Calculated properties

We ran r²SCAN on Sc substituting for Al at the Σ3 (112)[1-10] symmetric tilt grain boundary in L12 Al3Sc (with 0.61 solute atoms per square nanometre) and found that its shortest Sc-Al distance is 2.88 Å, its shortest Sc-Sc distance is 2.99 Å, its Bader charge of the Sc solute is 1.22 e and its expansion normal to the boundary, relative to the clean one is 0.01 Å.